Calculated properties

Compound  Symmetry  System  Method  Remark  Result
h-YInO3  -  Pt incorporated on the In sublattice, 1 out of 6  MS0  doubtful: it includes the strain energy of another functional's geometry  substitution energy 4.4 eV
Sc3Sb2S  P-3m1  neutral Sb vacancy, 24-atom cell  r2SCAN+rVV10  -  density of states within about 0.4 eV of the Fermi level 0.429 states/eV per atom
TiFeIrGa  F-43m  -  PBEsol  -  theoretical band gap 0.0 eV
Al2Ge2O7  P21/c  -  rigid-ion Morse (force field)  without LO-TO splitting  highest zone-center phonon frequency 1080 cm⁻¹